When MgY2Ag (P4/mmm) is calculated with r2SCAN+SOC (remark: doubtful: it includes the strain energy of another functional's geometry), the E_form is -0.23 eV atom⁻¹.
We ran r2SCAN on a (100) slab of La3PtTe2 (I4/mmm) (8.9 Å film) and found that its D(E) averaged from about 0.2 eV below to about 0.2 eV above E_F is 0.909 states/eV per atom.